Computed values

Calculations on CsNaCdS2 (I-4m2) with PET-OMat-S (machine-learned potential) yield a K0 of 20 GPa.
With r2SCAN meta-GGA, we obtain for SrZnSb (C2/m) a cell volume per atom of 30 Å³ per atom.
Calculations on Cd3AlGa2Sb3Te3 (Cm) with MVS yield a calculated energy gap of 1.7 eV.
Calculations on Co3N (P6322) (-0.75% uniaxial strain along [0001]) with rMGGAC yield a magnetic moment per atom of 1.0 μ_B/atom.
With PET-OMat-S (machine-learned potential), we obtain for Y6Zn3AlGa2 (Immm) (+2.4% uniaxial strain parallel to [001]) (remark: without LO-TO splitting) a highest phonon wavenumber at q = 0 (without LO–TO splitting) of 252 1/cm.
Calculations on GaBP2 (P-4m2) (-1.2% biaxial strain in the (110) plane) with DFT (PBEsol) yield a minimum optical phonon frequency ω_min at the Γ point (imaginary modes negative) of 159.9 1/cm, an isotropic average of the lattice thermal conductivity tensor at 300 K of 82.83 W/m·K, a κ_lat ⊥ c at 300 K of 92.10 W/m·K, a lattice thermal conductivity parallel to c (300 K) of 64.28 W/m·K and an average κL at 300 K (isotopically pure) of 91.04 W/m·K.
Calculations on IrRu3 (Pm-3m) with r²SCAN+rVV10 yield a cell volume per atom of 14 Å³ per atom.
With DFT (PBEsol), we obtain for Y6C3Se2S (C2/m) a K0 of 106 GPa.
With HSE06 hybrid DFT, we obtain for CoNiAl2 (P4/mmm) a DOS within ~0.2 eV of EF of 0.223 states/eV per atom and an average vF of 8.570 10⁵ m/s.
With SCAN, we obtain for ZrCd2 (Fddd) a DOS within ~0.2 eV of EF of 0.737 states/eV per atom.
With mBEEF, we obtain for Ta4AuSiC2 (P-6m2) a formation energy of -0.5 eV atom⁻¹.
With HSE06 hybrid DFT, we obtain for GaB4P5 (R3m) a cell volume per atom of 13 Å³ per atom.
With DFT (PBEsol), we obtain for In3AlSe6 (R3) (-0.75% biaxial strain in the (0001) plane) a minimum optical phonon frequency ω_min at the Γ point (imaginary modes negative) of 49.47 1/cm.
Calculations on MgGaP (P4/nmm) with HSE06 hybrid DFT yield a cell volume per atom of 19 Å³ per atom.
With r²SCAN+rVV10, we obtain for In3AlAs2Sb2 (Cmm2) a formation energy of -0.3 eV atom⁻¹.
Calculations on Sn3Si2Ge (Cm) with HISS yield a cell volume per atom of 27 Å³ per atom.
Calculations on ordered Mg0.4Hg0.2Zn0.4Te (I-4m2) (at p = 1.5 GPa) with r2SCAN meta-GGA yield a minimum optical phonon frequency ω_min at the Γ point (imaginary modes negative) of 23.78 1/cm, an average high-frequency dielectric constant of 7.152 and a static refractive index n(0) averaged over directions of 2.674.
With DFT (PBEsol), we obtain for PbSn4Se5 (C2/m) a formation energy of -0.5 eV atom⁻¹.
Calculations on Zr3TaV4Ge4 (I4mm) with DFT-LDA yield a DOS within ~0.4 eV of EF of 0.510 states/eV per atom.
With mBEEF, we obtain for RbMgTlF4 (I4mm) a cell volume per atom of 17 Å³ per atom.
With MGGAC, we obtain for Al4P2AsSb (Amm2) (-0.75% biaxial strain in the (001) plane) a calculated energy gap of 1.1 eV.
With r²SCAN+D4, we obtain for InGaZnO4 (R3m) (-2% uniaxial strain parallel to [0001]) an energy relative to the unstrained structure of 2.804 meV per atom and a uniaxial tensile stress (negative in compression) of -3.831 GPa.
With LAK, we obtain for ordered AuCd0.5Zn0.5 (P4/mmm) (remark: doubtful: it includes the strain energy of another functional's geometry) a formation energy of -0.2 eV atom⁻¹.
With HSE06 hybrid DFT, we obtain for ordered Cd0.5Mg0.5S0.75Se0.25 (Pmm2) (at p = 2 GPa) a calculated energy gap of 2.9 eV.
With DFT (PBEsol), we obtain for Ti5Ir (Cmmm) a minimum optical phonon frequency ω_min at the Γ point (imaginary modes negative) of 99.56 1/cm.
With DFT (PBEsol), we obtain for K2MgBrClI2 (Immm) (remark: doubtful: the cell and its end members may not have kept one structure) a ΔE_mix vs. I4/mmm K2MgCl2I2 and I4/mmm K2MgBr2I2 of 0.935 meV per atom.
With r2SCAN meta-GGA, we obtain for Ca2ScWO6 (C2/m) a lattice parameter a of 9.543 angstrom, a cell parameter along the b axis of 5.589 angstrom, a c lattice constant of 5.564 angstrom, a mass per unit volume of 5.540 g cm⁻³, a mean nearest-neighbour distance of 2.045 angstrom and an angle between the a and c axes of the conventional cell of 125.1 deg.
Calculations on ordered Sc0.5Al0.5N (P3m1) (-2.25% strain along [11-20], no Poisson relaxation) with GW (G0W0@r²SCAN) yield a calculated Eg (direct) of 4.658 eV.
Calculations on LaW2Al4 (I4/mmm) with WC yield a formation energy of -0.2 eV atom⁻¹.
Calculations on ordered BeTe0.75Se0.25 (Amm2) with AM05 yield a calculated Eg (direct) of 1.996 eV.
With r²SCAN+D3(BJ)-ATM, we obtain for Ba2ZrTiO6 (Fm-3m) a static dielectric constant ε0 of 105.
Calculations on Ca4Sn2SeO7 (Pm) with MACE-MPA-0 (machine-learned potential) yield a cell volume per atom of 15 Å³ per atom.